PuNaKBr6 in No. 163
functional: r2SCAN+rVV10
magnetisation: 0.15 T

Ga4Ni2Co in No. 139
functional: DFT (r2SCAN)
magnetisation: 0.15 T
spin polarisation at Fermi level: -13 %

Cs2La2PaS6 in C2/m
functional: r2SCAN+rVV10
magnetisation: 0.031 T

Ga2Ir4FeMn in No. 123
functional: DFT (r2SCAN)
magnetisation: 0.96 T
spin polarisation at Fermi level: 81 %

Pt12Mn3Si in No. 123
functional: DFT (r2SCAN)
magnetisation: 0.69 T
spin polarisation at Fermi level: 14 %

Mn2Fe3VP6O24 in No. 146
functional: r2SCAN+U
magnetisation: 0.13 T

CuCo2Zr in No. 123
functional: DFT (r2SCAN)
magnetisation: 0.18 T
spin polarisation at Fermi level: -84 %

Np3CeNa4Te8 in No. 166
functional: r2SCAN+rVV10
magnetisation: 0.29 T

Ca5Ba in No. 8
functional: DFT (r2SCAN)
magnetisation: 0.003 T

Hg2LiCs3F9 in No. 164
functional: DFT (r2SCAN)
magnetisation: 0.045 T
spin polarisation at Fermi level: -100 %

AlFe5Mn2 in No. 139
functional: DFT (r2SCAN)
magnetisation: 1.45 T
spin polarisation at Fermi level: -45 %

V3Tl2CsF12 in No. 166
functional: r2SCAN+U
magnetisation: 0.23 T